monoclinic OsIrSe4 (P2/m, no. 10) / rVV10 / mean distance from the Os site to its 6 nearest neighbours 2.535 Å